compound	space group	case	functional	remark	formation energy [eV]
tetragonal PbTiO3	-	neutral Pb-site vacancy, in-plane strain: +0.5% biaxial, plane: (001), cell size: 30 atoms, μ_i = μ_i(pure element)	PBE	-	4.4
YSc4N5	I4/mmm	neutral Y vacancy, 50-atom cell, from the pure elements	r2SCAN	-	9.3
cubic Mg2Ge	-	neutral interstitial Li atom, 24-atom supercell, Mg-rich conditions	PET-OMat-S (machine-learned potential)	-	0.2
monoclinic Al3PAs2	Cc	neutral Al-site vacancy (site 2 of 3), pure-element reservoirs, 36-atom supercell	PBE	doubtful: it includes the strain energy of another functional's geometry	4.1
orthorhombic InGaAsP	Pmm2	neutral Ga-site vacancy (site 2 of 3), pure-element reservoirs, 24-atom supercell	PBEsol	-	3.8
orthorhombic Sr2PdO3	Immm	neutral Sr self-interstitial, pure-element reservoirs, 30-atom supercell	MACE-MPA-0+D3(BJ) (machine-learned potential)	-	1.3
rhombohedral Zn2GaAl3O8	R-3m	neutral Zn-site vacancy, pure-element reservoirs, 28-atom supercell	SevenNet-l3i5+D3(BJ) (machine-learned potential)	-	6.4
CaRh2	Fd-3m	neutral Rh-on-Ca antisite, 24-atom cell, Ca-rich	PBEsol	doubtful: it includes the strain energy of another functional's geometry	3.3
orthorhombic Cd3S2Se	Imm2	neutral Cd-site vacancy (next to 2 S and 2 Se), pure-element reservoirs, 30-atom supercell	revTPSS	doubtful: it includes the strain energy of another functional's geometry	3.1
Sb4SSe3Te2	P1	neutral Se-on-Te antisite (site 2 of 2), 30-atom cell, from the pure elements	rev-vdW-DF2	-	-0.2
WMoS2Se2	P3m1	neutral S vacancy (site 2 of 4), 36-atom cell, from the pure elements	PBE	doubtful: it includes the strain energy of another functional's geometry	3.0
4H-Ge	-	neutral monovacancy (site 1 of 2), pure-element reservoirs, 32-atom supercell	MACE-MPA-0 (machine-learned potential)	-	1.9